Calculations on the (110) surface of MgRuRhSi (F-43m) (8.4 Å film) with BEEF-vdW yield a work function of 4.48 eV. Calculations on Ca2IrPdZn (Imm2) with r2SCAN-L yield a density of states within about 0.2 eV of the Fermi level of 0.364 states/eV per atom. With r2SCAN, we obtain for substitutional In on the Mo site in MgMoF6 (R-3) (1 in 4) a spin polarisation near the Fermi level of 100 %, a net spin moment of the cell of 5 μB and a largest spin moment on one atom of 1.441 μB. Calculations on a neutral vacancy on the Al sublattice (site 3 of 3) in In5Al3As8 (Pm) (32-atom cell) with PBEsol yield a mean outward shift of the defect site's first shell of neighbours of -0.228 Å and a largest shift of a host atom of 0.381 Å.